{"compound": "SnAt2", "system": "sheet, two layers, turned 180°, At over Sn", "method": "r²SCAN+rVV10", "calculated E_g^dir [eV]": 1.735}
{"compound": "Sb2SSe2", "system": "sheet, two layers, turned 180°, Se over Se", "method": "r²SCAN+D4", "calculated E_g^dir [eV]": 0.737}
{"compound": "Ca2In2S5", "system": "2D form, double layer, interlayer rotation 180°, S–S eclipsed across the interface", "method": "r²SCAN+rVV10", "calculated E_g^dir [eV]": 1.219}
{"compound": "InGaSe2", "system": "2D form, double layer, interlayer rotation 180°, Se–Se eclipsed across the interface", "method": "HSE06+D3(BJ)", "calculated E_g^dir [eV]": 2.116}
{"compound": "PbZnSeTe", "system": "2D form, bilayer, 180° twist, Se on top of Zn", "method": "HSE06+D3", "calculated E_g^dir [eV]": 1.668, "bilayer binding energy [J m⁻²]": 0.188}
{"compound": "Ga2TeSe", "system": "2D form, bilayer, 180° twist, Se on top of Ga", "method": "r²SCAN+D3(BJ)", "calculated E_g^dir [eV]": 1.372}
{"compound": "Te2Se", "system": "2D form, bilayer, 180° twist, Te on top of Se", "method": "r²SCAN+D3(BJ)", "calculated E_g^dir [eV]": 0.650}
{"compound": "Mg2Ga2S5", "system": "2D form, parallel bilayer, S-on-S stacking", "method": "HISS", "calculated E_g^dir [eV]": 3.001}
{"compound": "BSe", "system": "sheet", "method": "rVV10", "calculated E_g^dir [eV]": 3.236}
{"compound": "Sb2S2Te", "system": "sheet, two layers, parallel, S over Te", "method": "LDA (VWN)", "calculated E_g^dir [eV]": 1.036}
{"compound": "LuOBr", "system": "2D form, parallel bilayer, Br-on-Br stacking", "method": "HSE06+D3", "calculated E_g^dir [eV]": 5.210, "bilayer binding energy [J m⁻²]": 0.144}
{"compound": "SnHgSe2", "system": "2D form, bilayer, 180° twist, Se on top of Sn", "method": "r²SCAN+D3(BJ)", "remark": "doubtful: the gap is so narrow that the bands may be crossed or inverted", "calculated E_g^dir [eV]": 0.155}
{"compound": "GeP", "system": "2D form, parallel bilayer, P-on-P stacking", "method": "r2SCAN meta-GGA", "calculated E_g^dir [eV]": 2.158}
{"compound": "ZrSeHI", "system": "2D form", "method": "HSE06+D3", "calculated E_g^dir [eV]": 2.659}
{"compound": "Po3Bi2", "system": "sheet, two layers, turned 180°, Po over a deeper Po", "method": "r²SCAN+rVV10", "calculated E_g^dir [eV]": 0.536}
{"compound": "GaTeSiAs", "system": "2D form, parallel-stacked bilayer, Te on top of Si", "method": "rev-vdW-DF2", "calculated E_g^dir [eV]": 0.856}
{"compound": "CaTlSCl", "system": "2D form", "method": "rev-vdW-DF2", "calculated E_g^dir [eV]": 3.098}
{"compound": "WSTe", "system": "2D form", "method": "r2SCAN meta-GGA", "calculated E_g^dir [eV]": 1.683}
{"compound": "Ge2SeTe", "system": "2D form", "method": "HSE06 hybrid DFT", "calculated E_g^dir [eV]": 1.662}
{"compound": "CaMgSbI", "system": "2D form, parallel-stacked bilayer, I on top of Ca", "method": "HSE06+D3", "calculated E_g^dir [eV]": 2.731, "bilayer binding energy [J m⁻²]": 0.124}
{"compound": "CdBr2", "system": "2D form", "method": "HSE06@PBE", "calculated E_g^dir [eV]": 4.424}
{"compound": "GaAlSeS", "system": "2D form, parallel bilayer, Se-on-Se stacking", "method": "HISS", "calculated E_g^dir [eV]": 3.299}
{"compound": "NbS2H", "system": "2D form", "method": "HSE03", "calculated E_g^dir [eV]": 3.448}
{"compound": "In2SeS", "system": "2D form, parallel-stacked bilayer, S on top of Se", "method": "HSE06@PBE", "calculated E_g^dir [eV]": 2.075}